| formula | symmetry | case | method | result |
|---|---|---|---|---|
| Nb1 Se2 Sn1 | P-6m2 | - | PBEsol | density of states within about 0.4 eV of the Fermi energy 0.426 states/eV per atom; highest Gamma-point phonon wavenumber of the calculated cell 326.5 cm⁻¹ |
| Al1 Co9 Ga2 | Immm | - | PBEsol | density of states within about 0.4 eV of the Fermi energy 1.188 states/eV per atom; spin polarization around the Fermi energy -63.62 %; Hill shear modulus 67.40 GPa; VRH Young's modulus 182.5 GPa; highest Gamma-point phonon wavenumber of the calculated cell 361.6 cm⁻¹; largest on-site spin moment 1.719 μB |
| C1 Ge1 Y3 | Pm-3m | - | HSE06 | density of states within about 0.4 eV of the Fermi energy 0.372 states/eV per atom; highest Gamma-point phonon wavenumber of the calculated cell 522.2 cm⁻¹ |
| ordered Ba0.25Sr0.75HgIn | Pm | in the BaSr3Zn4In4 lattice | HSE06 | density of states within about 0.4 eV of the Fermi energy 0.396 states/eV per atom |
| ordered MnCo2In1.5Ga1.5 | I4/mmm | - | HSE06 | density of states within about 0.4 eV of the Fermi energy 0.373 states/eV per atom; spin polarization around the Fermi energy -29.28 %; largest on-site spin moment 4.410 μB |
| Mo1 S8 Sn2 Zr1 | C2/m | - | TM | density of states within about 0.4 eV of the Fermi energy 0.452 states/eV per atom |
| Fe1 Ir3 | P4/mmm | (001) biaxial strain, ε = +1.5% | BEEF-vdW | density of states within about 0.4 eV of the Fermi energy 1.126 states/eV per atom; largest on-site spin moment 2.777 μB; elastic strain energy 8.193 meV/atom; mean in-plane stress σ∥ (positive = tensile) 6.018 GPa |
| ordered ZrTe0.5S0.5 | Pmc21 | - | r²SCAN+SOC | density of states within about 0.4 eV of the Fermi energy 0.406 states/eV per atom |
| ordered Ta0.75Nb0.25Ga | Cm | - | r2SCAN | density of states within about 0.4 eV of the Fermi energy 0.256 states/eV per atom; highest Gamma-point phonon wavenumber of the calculated cell 304.7 cm⁻¹; formation energy referenced to the Cmcm phases of NbGa and TaGa -1.462 meV/atom |
| B19 AuCd | - | - | PBEsol | density of states within about 0.4 eV of the Fermi energy 0.286 states/eV per atom; highest Gamma-point phonon wavenumber of the calculated cell 155.9 cm⁻¹ |
| Al1 Cu2 Mg8 Zn1 | P422 | +0.5% [001] uniaxial strain | r2SCAN | density of states within about 0.4 eV of the Fermi energy 0.340 states/eV per atom; elastic strain energy 0.146 meV/atom; uniaxial stress (tension positive) 0.504 GPa |
| NiWB2 | Pm | - | r2SCAN | density of states within about 0.4 eV of the Fermi energy 0.363 states/eV per atom; highest Gamma-point phonon wavenumber of the calculated cell 751.9 cm⁻¹; formation energy referenced to the Cmcm phases of WB and NiB 62.84 meV/atom |